Computed values

tetragonal CdTe (space group #136) by HSE => E_form -0.56 eV/atom; vs expt.: CdTe (F-43m): formation enthalpy -24.3 kcal/mol (298 K)
tetragonal CuZrSc4 (space group #123) by GGA-PBEsol => N(E) within ~0.2 eV of EF 1.280 states/eV per atom, polycrystalline shear modulus in the Voigt-Reuss-Hill approximation 36.65 GPa, Hill Young's modulus EH 93.45 GPa, C11 123.8 GPa, C12 32.53 GPa, C13 51.84 GPa
rhombohedral Ag2Si (space group #166) by r²SCAN => E_form 0.24 eV/atom
hexagonal Ti4SeS (space group #187) by GGA-PBEsol (remark: doubtful) => resistivity ρ at 300 K 91.4 micro-ohm cm